Computed values

I (space group P2/c), +2% biaxial strain in the (001) plane, other dimensions held by LDA → elastic strain energy 2.700 meV per atom, mean biaxial stress (tension positive) 0.548 GPa